First-principles data

Formula	Space group	System	Functional	Remark	Impurity–vacancy binding energy (positive if attractive) [eV]
MoSi₂	I4/mmm, tetragonal	Na diffusion by exchange with a vacancy, substitutional on the Si site, paired with V_Si	r2SCAN	not checked against measurements; may not be converged with the cell's size	-0.01